{"compound": "CoRh2SeS3", "space_group": "R-3m", "method": "HSE03", "density of states within about 0.4 eV of the Fermi energy [states/eV per atom]": 0.519}
{"compound": "BiScTe₃", "system": "neutral scandium vacancy (V_{Sc}) in a sheet, 35-atom supercell, referenced to the pure elements", "method": "PBEsol", "remark": "doubtful", "formation energy [eV]": 5.19}
{"compound": "AlGa₂Au₃", "system": "(001)-oriented slab, ~10 Å slab cut parallel to {001} of the tetragonal parent structure, with Ag occupying the outermost Au sites", "method": "HSE06", "calculated VBM–CBM gap [eV]": 0.00}
{"compound": "Pt₇ZrGe₂", "space_group": "No. 139", "method": "r2SCAN+D3(BJ)", "cell volume per atom [Å^3/atom]": 16.2}
{"compound": "In₂AgMnSe₃S", "space_group": "No. 8", "method": "r2SCAN", "net magnetization [μ_B/atom]": 0.55}
{"compound": "GaPt₂Y (101̄0)", "space_group": "No. 194", "system": "slab thickness = 11.3 Å", "method": "HSE06", "calculated VBM–CBM gap [eV]": 0.00}
{"compound": "ordered Hf₀.₅Zr₀.₅PdGe₂", "space_group": "No. 99", "method": "r2SCAN", "cell length a [Å]": 3.882, "lattice constant c [Å]": 9.111, "density [g cm⁻³]": 9.349, "average nearest-neighbor distance [Å]": 2.685, "average bond length from Zr to its 12 closest atoms [Å]": 2.957}
{"compound": "ordered Sn₀.₁₂₅Ge₀.₈₇₅S₀.₂₅Se₀.₅Te₀.₂₅", "space_group": "No. 107", "method": "r2SCAN", "remark": "doubtful: it includes the strain energy of another functional's geometry", "formation energy from the elements [eV per atom]": -0.13}
{"compound": "GaAlSe₃", "space_group": "No. 9", "method": "HSE06", "E_mix (ref. Ga₂Se₃ and Al₂Se₃, both I41md) [meV per atom]": 1.755}
{"compound": "NiLi₂O₃", "space_group": "No. 12", "system": "copper atom occupying a nickel lattice site (Cu_{Ni}), 1 of 8 replaced", "method": "r2SCAN+rVV10", "total magnetic moment per cell [Bohr magnetons]": 1, "maximum site-projected spin moment [Bohr magnetons]": 0.475}
{"compound": "SnBi₂SrO₆", "space_group": "No. 146", "method": "r2SCAN", "cell length a [Å]": 6.001, "lattice constant c [Å]": 15.04}
{"compound": "Ta₂TiK₃O₉", "space_group": "No. 164", "system": "neutral tantalum vacancy (V_{Ta}), 30-atom supercell, referenced to the pure elements", "method": "r2SCAN", "remark": "doubtful: the cell, or its vacuum, may be too small for this result", "formation energy [eV]": 19.10}
{"compound": "Co₆IrTi", "space_group": "No. 123", "method": "PBEsol+DMFT", "largest local d moment surviving at long times in the paramagnet [Bohr magnetons]": 0.389, "highest instantaneous on-site magnetic moment of the d electrons [Bohr magnetons]": 1.605}
{"compound": "WCrN₂", "space_group": "No. 8", "system": "nickel atom occupying a chromium lattice site (Ni_{Cr}), 1 of 8 replaced", "method": "PBEsol", "cell length a [Å]": 4.931, "b lattice parameter [Å]": 2.874, "lattice constant c [Å]": 5.504, "avg. dopant–NN distance (6 neighbors) [Å]": 2.186, "change in average atomic volume [%]": 0.390}
{"compound": "ZnIr₂Cr (110)", "space_group": "No. 123", "system": "slab thickness = 5.8 Å", "method": "PBEsol", "remark": "doubtful", "work function φ [eV]": 5.01}
{"compound": "ordered Hg₀.₄Zn₀.₆Te", "space_group": "No. 160", "method": "PET-OMAD-S (machine-learned potential)", "formation energy from the elements [eV per atom]": -0.28}